formula; symmetry; case; method; remark; result
TiTa; Cmmm; (010) surface, 4.6 Å film; vdW-DF-cx; -; density of states within about 0.2 eV of the Fermi energy 1.908 states/eV per atom
ZrWC2; P-6m2; -; PBEsol; -; "density of states within about 0.2 eV of the Fermi energy 0.644 states/eV per atom; average vF 3.094 10⁵ m/s"
B2 MgAg; Pm-3m; (110) surface, 11.6 Å film; PBE; -; density of states within about 0.2 eV of the Fermi energy 0.339 states/eV per atom
Ti3MoN2; Imm2; (010) surface, 8.3 Å film; PBEsol; -; density of states within about 0.2 eV of the Fermi energy 0.867 states/eV per atom
CuSnO2; P4mm; 2D sheet, 1-layer-thick film; LDA; doubtful; density of states within about 0.2 eV of the Fermi energy 0.233 states/eV per atom
CoPtSi2; Pmc21; -; LDA; -; density of states within about 0.2 eV of the Fermi energy 0.234 states/eV per atom
NiO; Fm-3m; -; PBEsol+U; doubtful; "density of states within about 0.2 eV of the Fermi energy 0.808 states/eV per atom; average vF 4.580 10⁵ m/s"
C54-TiSi2; -; (001) facet, film 4.3 angstroms in thickness; RPBE; -; density of states within about 0.2 eV of the Fermi energy 0.784 states/eV per atom
TiTaSi4; Amm2; (010) facet, film 7.1 angstroms in thickness; PBEsol; -; density of states within about 0.2 eV of the Fermi energy 0.465 states/eV per atom
Al2Cu; Immm; (110) facet, film 11.3 angstroms in thickness; LDA; -; density of states within about 0.2 eV of the Fermi energy 0.362 states/eV per atom
La3Sc; P63/mmc; (0001) facet, film 14.2 angstroms in thickness; LDA; -; density of states within about 0.2 eV of the Fermi energy 1.963 states/eV per atom
TaGe2; -; film with its surfaces parallel to the (0001) planes, approx. thickness 11 Å, As instead of the outermost Ge; PBEsol; -; density of states within about 0.2 eV of the Fermi energy 0.331 states/eV per atom
LaNiSi2; Cmcm; -; PBE; -; density of states within about 0.2 eV of the Fermi energy 0.446 states/eV per atom
SbTaSe4; Cm; -; PBE+D3(BJ); -; density of states within about 0.2 eV of the Fermi energy 0.338 states/eV per atom
NbWS2Se2; Cm; 2D sheet, 2-layer stack; PBE+D3(BJ); -; density of states within about 0.2 eV of the Fermi energy 0.538 states/eV per atom
TiVMnFe; P4mm; (110) facet, film 8.1 angstroms in thickness; PBE; doubtful; density of states within about 0.2 eV of the Fermi energy 1.009 states/eV per atom
Pt; -; (110) facet, film 8.4 angstroms in thickness; r2SCAN; -; density of states within about 0.2 eV of the Fermi energy 1.946 states/eV per atom
TaW; Cmmm; (010) facet, film 9.2 angstroms in thickness; PBE; -; density of states within about 0.2 eV of the Fermi energy 0.831 states/eV per atom
ZrTaS2Se2; Pm; 2D sheet, 3-layer stack; LDA; doubtful; density of states within about 0.2 eV of the Fermi energy 0.418 states/eV per atom
HfMoP; P-62m; -; PBE; doubtful; density of states within about 0.2 eV of the Fermi energy 0.363 states/eV per atom
HfZrSe2Te2; P2/m; -; r2SCAN; -; density of states within about 0.2 eV of the Fermi energy 0.157 states/eV per atom
hcp Ru; P63/mmc; (0001) surface, 17.2 Å film; PBE; -; density of states within about 0.2 eV of the Fermi energy 1.018 states/eV per atom
Nb2AsP; Imm2; (100) facet, film 5.0 angstroms in thickness; PBE; -; density of states within about 0.2 eV of the Fermi energy 0.798 states/eV per atom
Hf3NbC4; R-3m; (11-20) facet, film 6.5 angstroms in thickness; r2SCAN; -; density of states within about 0.2 eV of the Fermi energy 0.357 states/eV per atom